Computed values

formula & symmetry & system & method & result \\
\hline
ScGeTaO6 & P4_2nm & - & GGA-PBEsol & elastic modulus C13 143.3 GPa; elastic modulus C33 466.9 GPa; elastic modulus C44 99.36 GPa; Poisson's ratio (Voigt–Reuss–Hill average) 0.287; polycrystalline longitudinal elastic wave velocity v_l 7.351 km s⁻¹; transverse elastic wave velocity in the polycrystal 4.018 km s⁻¹ \\
Be2Zn3SSe4 & I-4m2 & - & optPBE-vdW & elastic modulus C13 49.59 GPa; elastic modulus C33 99.25 GPa; elastic modulus C44 42.99 GPa; Poisson's ratio (Voigt–Reuss–Hill average) 0.276; polycrystalline longitudinal elastic wave velocity v_l 4.933 km s⁻¹; transverse elastic wave velocity in the polycrystal 2.742 km s⁻¹ \\
Zr2VMnGe2 & P-4m2 & - & DFT-LDA & elastic modulus C13 102.0 GPa; elastic modulus C33 314.0 GPa; elastic modulus C44 65.11 GPa; maximum site-projected spin moment 1.480 μ_B; MAE (positive for easy axis) 0.005 meV per atom; volumetric magnetocrystalline anisotropy K_mc (positive for easy axis, negative for easy plane) 0.055 MJ/m³ \\
Mg3Cd2BeSe6 & P3m1 & - & SG4 & elastic modulus C13 39.67 GPa; elastic modulus C33 91.10 GPa; elastic modulus C44 12.36 GPa; Poisson's ratio (Voigt–Reuss–Hill average) 0.376; polycrystalline longitudinal elastic wave velocity v_l 4.049 km s⁻¹; transverse elastic wave velocity in the polycrystal 1.803 km s⁻¹ \\
Mn2IrCo2PtAl2 & P-4m2 & - & r²SCAN & elastic modulus C13 154.9 GPa; elastic modulus C33 267.1 GPa; elastic modulus C44 136.3 GPa; maximum site-projected spin moment 3.475 μ_B; Poisson's ratio (Voigt–Reuss–Hill average) 0.287; polycrystalline longitudinal elastic wave velocity v_l 5.459 km s⁻¹ \\
Ca2ZnS3 & P-3m1 & - & r²SCAN & elastic modulus C13 43.86 GPa; elastic modulus C33 125.7 GPa; elastic modulus C44 29.16 GPa; Poisson's ratio (Voigt–Reuss–Hill average) 0.387; polycrystalline longitudinal elastic wave velocity v_l 5.390 km s⁻¹; transverse elastic wave velocity in the polycrystal 2.318 km s⁻¹ \\
Pd2AuSn & P4/mmm & - & optB88-vdW & elastic modulus C13 135.7 GPa; elastic modulus C33 154.0 GPa; elastic modulus C44 48.98 GPa; Poisson's ratio (Voigt–Reuss–Hill average) 0.419; polycrystalline longitudinal elastic wave velocity v_l 3.651 km s⁻¹; transverse elastic wave velocity in the polycrystal 1.363 km s⁻¹ \\
Rb2CaF2I2 & I4/mmm & - & PBEsol+D3 & elastic modulus C13 7.53 GPa; elastic modulus C33 38.95 GPa; elastic modulus C44 10.66 GPa; Poisson's ratio (Voigt–Reuss–Hill average) 0.239; polycrystalline longitudinal elastic wave velocity v_l 3.240 km s⁻¹; transverse elastic wave velocity in the polycrystal 1.898 km s⁻¹ \\
TbYIn2Al4 & P4/mmm & - & r²SCAN & elastic modulus C13 31.60 GPa; elastic modulus C33 145.7 GPa; elastic modulus C44 59.23 GPa; maximum site-projected spin moment 6.070 μ_B; Poisson's ratio (Voigt–Reuss–Hill average) 0.181; polycrystalline longitudinal elastic wave velocity v_l 5.068 km s⁻¹ \\
Ti4N2O5 & I4cm & - & GGA-PBEsol & elastic modulus C13 110.1 GPa; elastic modulus C33 475.4 GPa; elastic modulus C44 84.98 GPa; Poisson's ratio (Voigt–Reuss–Hill average) 0.289; polycrystalline longitudinal elastic wave velocity v_l 9.065 km s⁻¹; transverse elastic wave velocity in the polycrystal 4.936 km s⁻¹ \\
Ti2CoAl5 & P4/mmm & - & GGA-PBEsol & elastic modulus C13 83.71 GPa; elastic modulus C33 212.6 GPa; elastic modulus C44 101.6 GPa; maximum site-projected spin moment 0.803 μ_B; MAE (positive for easy axis) 0.006 meV per atom; volumetric magnetocrystalline anisotropy K_mc (positive for easy axis, negative for easy plane) 0.062 MJ/m³ \\
CoRuAl & P3m1 & constrained to the CoAgAl lattice & GGA-PBEsol & elastic modulus C13 51.72 GPa; elastic modulus C33 182.3 GPa; elastic modulus C44 62.96 GPa; maximum site-projected spin moment 1.817 μ_B; Poisson's ratio (Voigt–Reuss–Hill average) 0.242; polycrystalline longitudinal elastic wave velocity v_l 5.303 km s⁻¹ \\
FeNi2Al4 & I4/mmm & - & r²SCAN & elastic modulus C13 106.4 GPa; elastic modulus C33 213.1 GPa; elastic modulus C44 113.5 GPa; maximum site-projected spin moment 1.730 μ_B; Poisson's ratio (Voigt–Reuss–Hill average) 0.244; polycrystalline longitudinal elastic wave velocity v_l 7.127 km s⁻¹ \\
HgMoIr2 & P4/mmm & - & GGA-PBEsol & elastic modulus C13 174.6 GPa; elastic modulus C33 329.8 GPa; elastic modulus C44 85.76 GPa; Poisson's ratio (Voigt–Reuss–Hill average) 0.318; polycrystalline longitudinal elastic wave velocity v_l 4.556 km s⁻¹; transverse elastic wave velocity in the polycrystal 2.354 km s⁻¹ \\
RbSbTe2 & R3m & - & GGA-PBEsol & elastic modulus C13 19.09 GPa; elastic modulus C33 48.73 GPa; elastic modulus C44 17.13 GPa; Poisson's ratio (Voigt–Reuss–Hill average) 0.275; polycrystalline longitudinal elastic wave velocity v_l 3.024 km s⁻¹; transverse elastic wave velocity in the polycrystal 1.685 km s⁻¹ \\
MgInAsSe & R3m & - & r²SCAN & elastic modulus C13 30.51 GPa; elastic modulus C33 89.12 GPa; elastic modulus C44 18.08 GPa; Poisson's ratio (Voigt–Reuss–Hill average) 0.313; polycrystalline longitudinal elastic wave velocity v_l 4.337 km s⁻¹; transverse elastic wave velocity in the polycrystal 2.261 km s⁻¹ \\